| crystal | case | theory | remark | result |
|---|---|---|---|---|
| hydrogen-terminated Si(001) 2×1 surface | band of the Ge-H stretch of GeH bonded to B, Ge and two Si (one mode per cell) at the reacting site after the step BH3(g) + H* → BH2* + H2(g) (at a surface Ge atom next to Ge), 2.4 nm² surface cell | r2SCAN+rVV10 | the product may have lower forms | mean length of the stretching bonds 1.548 Å; Cartesian force constant between the bond's two atoms (along the bond) 14.4 eV/Å² |
| β-Si3N4(0001) with 6.0 NH2 and 6.0 NH per nm² | band of the C-H stretch of CH2 bonded to C and N (the lower in wavenumber of 2 such; 4 modes per cell) at the reacting site after the step N-H* + Hf(NEtMe)4 → N-Hf(NEtMe)3* + HNEtMe, 1.5 nm² cell | rev-vdW-DF2 | the product may have lower forms | mean length of the stretching bonds 1.117 Å |
| amorphous SiO<sub>2</sub> with 4.1 OH/nm² | band of the antisymmetric Hf-Cl stretch of Cl bonded to Hf (one mode per cell) at the reacting site before the step O-H* + O-HfCl3* → (O)2HfCl2* + HCl (earlier: HfCl4 binds at O-H and loses Cl as HCl), 1.5 nm² surface cell | PBEsol | one small patch, and a learned potential made the glass | mean length of the stretching bonds 2.385 Å |
| Ge(100)-(2×1):H,OH (one of each per dimer, OH at the same end of every dimer in a row) | band of the O-H stretch of OH bonded to Ge (one mode per cell) at the reacting site after the step O-H* + Hf(NEtMe)4 → O-Hf(NEtMe)3* + HNEtMe, 1.3 nm² surface cell | rev-vdW-DF2 | the product may have lower forms | mean length of the stretching bonds 0.979 Å |